Computed values

HSE06 on r2SCAN geometries predicts that an O atom (bonded to 1 In and 3 Zn; 2.82 Å from the defect) at an O vacancy with one H 4.2 Å away (charge -1; as H on metal; the missing O was bonded to 1 In and 3 Zn; the metals nearest to the vacant site are Ga at 1.5 Å, In at 1.8 Å, Zn at 2.5 Å, Zn at 2.6 Å and Zn at 3.3 Å) in amorphous 1:1:4 indium-gallium-zinc oxide (remark: such values missed their lab check; a learned potential made the glass; metals trap two of the electrons, and in HSE06 such forms are almost never as stable as charge +1) has a quadrupole coupling C_Q of ¹⁷O of -2.18 MHz.